[r²SCAN+rVV10] Bi2SSe2 (R3m), 2D form, N = 2 layers (remark: doubtful): electron affinity = 5.58 eV